## Mo (Im-3m, #229), Co solute atom at the (110) surface, Co adatom at the step of unreconstructed vicinal (5 4 -1), 11.5 Å wide terraces, one Co every 8.1 Å along the [1-11] step direction
PBEsol results
height h above the ideal (unrelaxed) step edge: -0.48 Å
lateral offset from the unrelaxed step edge toward the lower terrace: 2.32 Å
minimum Co-Mo distance: 2.28 Å

## silicon monovacancy on the mixed osmium–silicon termination of CsCl-type OsSi(110), non-reconstructed surface
PBEsol results
remark: not checked against measurements; this ideal face wouldn't be stable in equilibrium
effective formation energy with chemical potentials set by the stoichiometric bulk crystal at 300 °C: 2.66 eV

## Ru (0001), bare, RuO4 adsorbed on a full inhibitor layer of isopropanol (bound by iPrOH → C3H7O* + ½ H2; 3.8 per nm²), 1.57 nm² supercell, gas pressure 10 Pa
transition-state theory on r²SCAN+rVV10 results
remark: not checked against measurements; the inhibitors move aside, over an unknown barrier; with estimated vibrations
log10 θ_eq of the intact molecule at 250 °C, neglecting reactions: 0.0

## B + P system (two neutral atoms in free space), lowest state found, impact parameter b = 0, vs. E_cm
scalar-relativistic PBE0 results
remark: not checked against measurements
apsis of the collision at 1 eV: 1.312 Å
apsis of the collision at 3 eV: 1.253 Å
apsis of the collision at 10 eV: 1.124 Å
apsis of the collision at 30 eV: 0.931 Å
apsis of the collision at 100 eV: 0.657 Å
apsis of the collision at 300 eV: 0.4523 Å

## aqueous half-reaction [Ce(C3H3O4)(OH)(H2O)6]²⁺ + H2O + e⁻ ⇌ [Ce(C3H2O4)(H2O)8]⁺, ligand, in any protonation state: malonate
ωB97M-V/SMD//B3LYP-D4 with no outer waters and a literature proton hydration energy results
remark: this method missed its lab check; the method's mean absolute error on like measurements is 0.49 V
standard half-cell reduction potential versus SHE: 1.93 V

## single Ru adatom on the Ta(110) surface alloy with 25 at.% Zr in the outermost layer
r²SCAN+rVV10 results
remark: the slab's magnetism may be an artefact; the added element's arrangement is assumed
shortest distance to an Ta atom at the most stable adsorption site: 2.43 Å
perpendicular height over the clean surface's highest atom, in the most favorable site: 1.38 Å
Bader partial charge at the energetically preferred site: -1.12 e
absolute value of the Hirshfeld-projected spin moment on the adatom, most stable site: 0.00 μB

## gas-phase electron-impact dissociative ionization SOF2 + e⁻ → O⁺ + SF2 + 2e⁻
ωB97M-V//ωB97X-D3(BJ) results
remark: not checked against measurements
thermodynamic energy threshold E_thr at 0 K: 19.28 eV

## amorphous Al2O3 surface with OH at an areal density of 7.2 nm⁻², O atom (in CHO2; bonded to C; accepting an H bond from O) of reacted HCOOH (split into CHO2 (on Al) and H (on O)), coverage 0.90 × 10¹⁴ cm⁻²
HSE06 ΔSCF on r²SCAN+rVV10 geometries results
remark: one small patch, and a learned potential made the glass; the surface is metastable, as it has a lower form; other products may be lower
BE(O 1s) relative to E_vac of the surface prior to adsorption (single-line experimental calibration): 537.58 eV
O 1s core-level shift with respect to the substrate line: 1.59 eV

## interstitial O in amorphous In-Ga oxide (In:Ga = 1:1), at a site where it rests at charge 0 as a peroxide ion, with O bonded to In at 2.24 Å, In at 2.39 Å, In at 2.63 Å, and O bonded to In at 2.13 Å, In at 2.17 Å, Ga at 2.34 Å
HISS results
remark: a learned potential made the glass; not checked against measurements, and a related check on crystals missed; a single hole may be bound too weakly; one site in one model; a lower form of another sort isn't counted
(−/0) level's depth below the conduction band minimum: 0.79 eV
(2−/−) level's depth below the conduction band minimum: 2.13 eV
(−/0) level relative to the valence band maximum: 2.78 eV
(2−/−) level relative to the valence band maximum: 1.44 eV

## gaseous IrFCl3⁺, singlet, cation of: trichlorofluoroiridium
r²SCAN-D4//ωB97X-D3(BJ) results
electronic energy of the triplet state with respect to the singlet state: 0.21 eV

## the gas-phase silylation Co(tmeda)Cl2 + Si2H6 → Co(tmeda)(SiH3)Cl + SiH3Cl, tmeda: tetramethylethylenediamine
transition-state theory with Eckart tunneling on ωB97M-V//ωB97X-D3(BJ) results
remark: not checked against measurements
log10 per-collision reaction probability (HPL, 100 °C): -24.3
log10 per-collision reaction probability (HPL, 200 °C): -20.5
log10 per-collision reaction probability (HPL, 300 °C): -18.0
log10 per-collision reaction probability (HPL, 400 °C): -16.2

## low-density amorphous InGaZnO4 (5.24 g/cm³), O atom (bonded to 2 In and 2 Zn; 3.78 Å from the defect) at interstitial H (charge +1; as a hydroxyl; nearest metals Ga at 2.4 Å, Zn at 2.4 Å, In at 3.1 Å, Ga at 3.3 Å and Ga at 3.3 Å)
r2SCAN results
remark: such values missed their lab check; a learned potential made the glass
¹⁷O quadrupole coupling constant (C_Q): 2.48 MHz
asymmetry parameter η of the electric field gradient tensor: 0.55